Simulation summary

rock-salt SrTe (Fm3̄m), Zn-for-Sr substitution (Zn_Sr), 1 of 16 replaced
functional: GGA-PBEsol
ΔE_sub: 3.94 eV

trigonal SnPtSSe₃ (P3m1), P-for-S substitution (P_S), 1 of 4 replaced
functional: PBE+D3(BJ)
ΔE_sub: 1.14 eV

body-centered cubic Nb, substitutional vanadium, 1 of 32 replaced
functional: GGA-PBE
ΔE_sub: 0.21 eV

monoclinic Ge₃SiO₈ (C2/m), Sb-for-Si substitution (Sb_Si), 1 of 4 replaced
functional: optB88-vdW
remark: doubtful: it includes the strain energy of another functional's geometry
ΔE_sub: 5.26 eV

Cu3Co3S4Se2 (P3m1), Zn substituting for Co (site 2 of 3), 1 in 9
functional: GGA-PBE
ΔE_sub: -0.24 eV

rhombohedral Cd₄SSeTe₂ (R3m), Ga-for-Cd substitution (Ga_Cd) (next to 3 Se and 1 Te), 1 of 16 replaced
functional: PET-OMAD-S (machine-learned potential)
ΔE_sub: 0.56 eV

WGeSi (C2/m), In substituting for Ge, 1 in 12
functional: GGA-PBE
remark: doubtful: it includes the strain energy of another functional's geometry
ΔE_sub: 1.24 eV

Ga5AlN3P3 (P3m1), C substituting for N (next to 3 Al and 1 Ga), 1 in 9
functional: r²SCAN
remark: doubtful
ΔE_sub: 2.13 eV

tetragonal Hf₃Ge₂ (P4/mbm), Nb-for-Hf substitution (Nb_Hf) (4-fold site), 1 of 18 replaced
functional: SCAN
remark: doubtful: it includes the strain energy of another functional's geometry
ΔE_sub: 0.03 eV

SnSi3Ge4 (P3m1), P substituting for Ge (site 2 of 4), 1 in 16
functional: GGA-PBE
remark: doubtful: it includes the strain energy of another functional's geometry
ΔE_sub: -0.10 eV

Al5P2As3 (R3m), Zn substituting for Al (site 3 of 5), 1 in 15
functional: LDA
remark: doubtful: it includes the strain energy of another functional's geometry
ΔE_sub: 1.36 eV

monoclinic W₃S₅Se (Cm), Mo-for-W substitution (Mo_W) (next to 5 S and 1 Se), 1 of 9 replaced
functional: PBE+D3(BJ)
ΔE_sub: -0.24 eV

rhombohedral AgAlTe₂ (R3̄m), Bi-for-Te substitution (Bi_Te), 1 of 14 replaced
functional: GGA-PBEsol
ΔE_sub: 1.13 eV

CdHg3Te4 (Pmm2), Al substituting for Hg (site 1 of 4), 1 in 12
functional: r²SCAN
remark: doubtful
ΔE_sub: -0.33 eV

wurtzite GaN, C-for-N substitution (C_N), 1 of 18 replaced
functional: r²SCAN
remark: doubtful: it includes the strain energy of another functional's geometry
ΔE_sub: 3.81 eV

GaB2As3 (P3m1), C substituting for B (site 1 of 2), 1 in 8
functional: r²SCAN
ΔE_sub: 2.97 eV

cubic BaTaO₃ (Pm3̄m), Ca-for-Ba substitution (Ca_Ba), 1 of 8 replaced
functional: GGA-PBE
ΔE_sub: 0.48 eV

CaCuH3 (Pm-3m), Ga substituting for Cu, 1 in 8
functional: MACE-MPA-0 (machine-learned potential)
ΔE_sub: 1.90 eV

orthorhombic CaCu₂O₃ (Pmmn), Al-for-Cu substitution (Al_Cu), 1 of 8 replaced
functional: PBE+D3(BJ)
remark: doubtful: it includes the strain energy of another functional's geometry
ΔE_sub: -4.62 eV

PbSb2Te4, In substituting for Pb in a sheet, 1 in 4
functional: MS2
remark: doubtful: it includes the strain energy of another functional's geometry
ΔE_sub: 0.45 eV

rhombohedral In₄PAs₃ (R3m), C-for-As substitution (C_As) (site 1 of 3), 1 of 12 replaced
functional: GGA-PBEsol
ΔE_sub: 3.17 eV

rhombohedral InGaZnO₄ (R3m), N-for-O substitution (N_O) (next to 3 In and 1 Zn), 1 of 16 replaced
functional: r2SCAN+D3(BJ)-ATM
ΔE_sub: 5.15 eV

rhombohedral PbSn (R3̄m), Ag-for-Pb substitution (Ag_Pb), 1 of 16 replaced
functional: PET-OMat-S (machine-learned potential)
ΔE_sub: -0.04 eV

GaAl4P5 (Cm), Si substituting for Al (site 1 of 2), 1 in 12
functional: r²SCAN
ΔE_sub: 2.09 eV

Mn3Sn (P63/mmc), Ga substituting for Sn, 1 in 6
functional: GGA-PBEsol
ΔE_sub: -0.17 eV

cubic Cr₃Si (Pm3̄n), Ge-for-Si substitution (Ge_Si), 1 of 8 replaced
functional: PET-OMat-S (machine-learned potential)
ΔE_sub: 0.89 eV

In2Ga3As5 (Cm), Pb substituting for In (site 1 of 2), 1 in 6
functional: vdW-DF-C09
remark: doubtful: it includes the strain energy of another functional's geometry
ΔE_sub: 1.18 eV

orthorhombic TlVO₃ (Pbcm), H-for-O substitution (H_O) (site 3 of 3), 1 of 24 replaced
functional: LDA
remark: doubtful: it includes the strain energy of another functional's geometry
ΔE_sub: 3.99 eV

rhombohedral GaSb (R3m), Si-for-Ga substitution (Si_Ga), -1.5% biaxial strain in the (111) plane, 1/16 doping
functional: PET-OMat-S (machine-learned potential)
ΔE_sub: 0.99 eV

tetragonal MgGePb₂N₄ (I4̄), Ag-for-Ge substitution (Ag_Ge), 1 of 4 replaced
functional: r2SCAN+D3(BJ)
remark: doubtful: it includes the strain energy of another functional's geometry
ΔE_sub: 3.81 eV

high-temperature tetragonal NbPO₅, As-for-P substitution (As_P), 1 of 4 replaced
functional: r²SCAN
remark: doubtful: it includes the strain energy of another functional's geometry
ΔE_sub: 4.40 eV

trigonal AlBSb₂ (P3m1), Sn-for-Sb substitution (Sn_Sb) (next to 1 Al and 3 B), 1 of 18 replaced
functional: PET-OMat-S (machine-learned potential)
ΔE_sub: 0.03 eV